Computed values

Compound, Space group, Theory, Relative energy ΔE of the half-Heusler structure (RPA) [meV atom⁻¹]
PdPtGe, No. 129, the RPA on a second structure type (on r²SCAN's orbitals), 48